Calculated properties

compound, space group, system, method, result
Bi2Se2Te, -, sheet, PBE0@PBE, electron affinity χ 4.44 eV
AgAl3Cu, #156, "gold at the silver position (site 3 of 3), substitution level 1/9", DFT-PBEsol, cell parameter a 4.228 Å; unit-cell parameter c 15.49 Å; avg. dopant–NN distance (11 neighbors) 2.740 Å; change in average atomic volume -0.086 %